## tetragonal LaAcAl₂O₆ (space group #123)
Slack's formula on r2SCAN's elastic constants results
κL (Slack, 300 K): 33.4 W/m·K

## tetragonal Ta₉Ir₈AuGa₂Ge₇ (space group #119)
Slack's formula on r2SCAN's elastic constants results
κL (Slack, 300 K): 3.5 W/m·K

## orthorhombic HfSnO₄ (space group #65)
Slack's formula on r2SCAN's elastic constants results
κL (Slack, 300 K): 18.4 W/m·K

## orthorhombic ZrSnO₄ (space group #47)
Slack's formula on r2SCAN's elastic constants results
κL (Slack, 300 K): 11.9 W/m·K

## CsRb5BaSi8O20 (space group Pm)
Slack's formula on r2SCAN's elastic constants results
κL (Slack, 300 K): 0.9 W/m·K

## FeSbO4 (space group Cmmm)
Slack's formula on r2SCAN+U's elastic constants results
κL (Slack, 300 K): 22.1 W/m·K

## cristobalite-type boron phosphate
Slack's formula on r2SCAN's elastic constants results
κL (Slack, 300 K): 48.9 W/m·K

## trigonal Ba₁₀HgPtV₆O₂₄ (space group #143)
Slack's formula on r2SCAN+U's elastic constants results
κL (Slack, 300 K): 0.8 W/m·K